Calculated properties

Formula & Space group & Case & Theory & Mean atomic volume [Å^3/atom] \\
\hline
CoNiSi2Zr & I-4m2 & +1% [001] uniaxial strain & HSE06 hybrid DFT & 14 \\
CsAuCdSe2 & Cmme & +0.75% biaxial strain in the (001) plane & r2SCAN meta-GGA & 32 \\
CGe7 & Amm2 & -0.8% (001) biaxial strain & GGA-PBEsol & 20 \\
Cu4DyIn & F-43m & - & PET-OMat-S (machine-learned potential) & 16 \\